crystal  symmetry  case  functional  remark  result
SiC (silicon carbide)  P63mc, #186  substitutional S on the C site at the (4,2) single Shockley stacking fault on the (0001) plane, 6H stacking, Zhdanov indices ordered towards the Si face, total charge 0 e  HSE06 on r2SCAN geometries  not checked against measurements; the cell has little or no gap; the charge may not stay on the guest; a lower structure may be missing  segregation energy (on the site nearest the fault plane, negative if bound) -0.138 eV; segregation energy (on the lowest site near the fault, negative if bound) -0.482 eV
RuAl (ruthenium aluminide)  Pm-3m, #221  Mn_Al at the unstable stacking fault (USF) of the [001](110) slip system  PBEsol on r2SCAN geometries  not checked against measurements; the reference site may not be converged; the straight path's top, though a path that relaxes sideways is lower  segregation energy (on the site nearest the fault plane, negative if bound) 0.695 eV; segregation energy (on the lowest site near the fault, negative if bound) -0.007 eV
AlAs (aluminum arsenide)  F-43m, #216  substitutional Ca on the Al sublattice at an anti-phase boundary on (110), with an in-plane translation away from the ideal structure, q = -1  HSE06 on r2SCAN geometries  not checked against measurements; the reference site may not be converged  segregation energy (on the site nearest the fault plane, negative if bound) 0.195 eV; segregation energy (on the lowest site near the fault, negative if bound) -0.249 eV
Ir (iridium)  Fm-3m, #225  Se substituting for Ir at the unstable stacking fault for 1/6[11-2] slip on (111)  RPBE on r2SCAN geometries  not checked against measurements  segregation energy (on the site nearest the fault plane, negative if bound) -0.483 eV
Ru  P63/mmc  Ir on Ru's site at the top of the slip by 1/3[1-100] on (0001)  DFT (r2SCAN)  not checked against measurements; the reference site may not be converged  segregation energy (on the site nearest the fault plane, negative if bound) -0.073 eV; change in the fault energy per 1% of sites (estimated for a dilute random solution) -2.1 mJ/m²
Hf in place of one Si atom 1.5 Å below the Si-terminated IrSi(011) surface  -  axes b < a < c  rev-vdW-DF2  this method missed its lab check on pure metals; a whole plane shifted sideways, so it may depend on the slab's size; reference state: a whole plane shifted sideways, so it may depend on the slab's size  segregation energy (from the like site 4.5 Å deep, negative if this site is favored) 0.17 eV
AlN (aluminum nitride)  P63mc, #186  Sn replacing N at the I2 fault, (0001) plane,, net charge -1 e  DFT (r2SCAN)  not checked against measurements  segregation energy (on the site nearest the fault plane, negative if bound, from the side of the polar fault on which the guest's energy is lower) -0.137 eV; segregation energy (on the lowest site near the fault, negative if bound, from the side of the polar fault on which the guest's energy is lower) -0.173 eV
Ti_Ni in NiSi2(111) (Si-terminated, site depth 0.7 Å)  -  -  RPBE on rescaled rev-vdW-DF2 geometries  the same calculation in rev-vdW-DF2 missed its lab check on pure metals; reference state: a whole plane shifted sideways, so it may depend on the slab's size  segregation energy (from the like site 3.8 Å deep, negative if this site is favored) -0.70 eV
TaSi2 (tantalum disilicide)  P6222, #180  P_Si at the (0001) stacking fault, 1/6[2-1-10] translation across the fault plane  RPBE on r2SCAN geometries  not checked against measurements  segregation energy (on the site nearest the fault plane, negative if bound) -0.112 eV; segregation energy (on the lowest site near the fault, negative if bound) -0.161 eV
InP (indium phosphide)  F-43m, #216  substitutional As on the In sublattice at an anti-phase boundary on (110), with an in-plane translation away from the ideal structure, q = 0  PBEsol on r2SCAN geometries  not checked against measurements  segregation energy (on the site nearest the fault plane, negative if bound) -0.508 eV
ZnO (zinc oxide)  P63mc, #186  Se replacing O at the I2 fault, (0001) plane,, net charge 0 e  PBEsol on r2SCAN geometries  not checked against measurements  segregation energy (on the site nearest the fault plane, negative if bound) -0.099 eV
MoSi2 (molybdenum disilicide)  I4/mmm, #139  Sb_Si at the (110) stacking fault, 1/4[1-11] translation across the fault plane  PBEsol on r2SCAN geometries  not checked against measurements  segregation energy (on the site nearest the fault plane, negative if bound) 0.318 eV; segregation energy (on the lowest site near the fault, negative if bound) 0.037 eV
TiSi2  Fddd  Ga on Ti's site at the stacking fault on (001), with a shift of 1/4[110], axes b < a < c  PBEsol on r2SCAN geometries  not checked against measurements  segregation energy (on the site nearest the fault plane, negative if bound) -0.285 eV
GaAs (gallium arsenide)  F-43m, #216  substitutional Sc solute on the Ga site at a coherent (111) twin boundary, rotational twin, defect charge q = 0  r2SCAN (VASP)  not checked against measurements  segregation energy (on the site nearest the fault plane, negative if bound) -0.059 eV; segregation energy (on the lowest site near the fault, negative if bound) -0.064 eV; change in the fault energy per 1% of sites (of the Ga sites, estimated for a dilute random solution) -1.2 mJ/m²
InN (indium nitride)  P63mc, #186  Te_N at the (10-10) IDB* inversion domain boundary, net charge +1 e  PBEsol on r2SCAN geometries  not checked against measurements  segregation energy (on the site nearest the fault plane, negative if bound) 0.038 eV; segregation energy (on the lowest site near the fault, negative if bound) -0.066 eV
GaN  P63mc  Cd on Ga's site at the I2 stacking fault on (0001), charge -1  PBEsol on r2SCAN geometries  not checked against measurements  segregation energy (on the site nearest the fault plane, negative if bound, from the side of the polar fault on which the guest's energy is lower) 0.080 eV; segregation energy (on the lowest site near the fault, negative if bound, from the side of the polar fault on which the guest's energy is lower) 0.019 eV
Ta (tantalum)  Im-3m, #229  Si substituting for Ta at the unstable stacking fault for 1/2[1-11] slip on (110)  DFT (r2SCAN)  not checked against measurements  segregation energy (on the site nearest the fault plane, negative if bound) -0.377 eV; change in the fault energy per 1% of sites (estimated for a dilute random solution) -10.4 mJ/m²
S in place of one Ni atom in the top plane of the Ni-terminated δ-Ni2Si(100) surface  -  axes b < a < c, S relaxes off the site  RPBE on rescaled rev-vdW-DF2 geometries  the same calculation in rev-vdW-DF2 missed its lab check on pure metals; run without spin, though it may be magnetic; metastable, as the impurity lies lower away from the site  segregation energy (from the like site 4.4 Å deep, negative if this site is favored) -3.66 eV
ZnSe (zinc selenide)  F-43m, #216  substitutional P solute on the Se site at a coherent (111) twin boundary, rotational twin, defect charge q = -1  DFT (r2SCAN)  not checked against measurements  segregation energy (on the site nearest the fault plane, negative if bound, from the side of the polar fault on which the guest's energy is lower) 0.024 eV; segregation energy (on the lowest site near the fault, negative if bound, from the side of the polar fault on which the guest's energy is lower) 0.006 eV
RhAl (rhodium aluminide)  Pm-3m, #221  substitutional Ti on the Al sublattice at an anti-phase boundary on (110), fault vector 1/2[1-11], slid laterally off the ideal configuration  DFT (r2SCAN)  not checked against measurements  segregation energy (on the site nearest the fault plane, negative if bound) -0.376 eV
Ge (germanium)  Fd-3m, #227  Ti_Ge at the (111) extrinsic stacking fault, net charge 0 e  HSE06 on r2SCAN geometries (VASP)  not checked against measurements  segregation energy (on the site nearest the fault plane, negative if bound) -0.062 eV; segregation energy (on the lowest site near the fault, negative if bound) -0.100 eV
Rh (rhodium)  Fm-3m, #225  O interstitial at the (111) CTB  DFT (r2SCAN)  not checked against measurements  segregation energy (on the lowest site in the fault, negative if bound) -0.001 eV
Ta_Co defect 0.2 Å beneath the Al/Co-terminated (110) surface of CoAl  -  -  BEEF-vdW on rescaled rev-vdW-DF2 geometries  the same calculation in rev-vdW-DF2 missed its lab check on pure metals; reference state: run without spin, though it may be magnetic  segregation energy (from the like site 4.1 Å deep, negative if this site is favored) -1.17 eV
P_Zr in ZrSi2(021) (Si-terminated, site depth 1.1 Å)  -  axes c < a < b, P relaxes off the site  RPBE on rescaled rev-vdW-DF2 geometries  the same calculation in rev-vdW-DF2 missed its lab check on pure metals; a whole plane shifted sideways, so it may depend on the slab's size; metastable, as a structure with a displaced host atom lies lower; reference state: metastable, as a structure with a displaced host atom lies lower  segregation energy (from the like site 4.6 Å deep, negative if this site is favored) -0.82 eV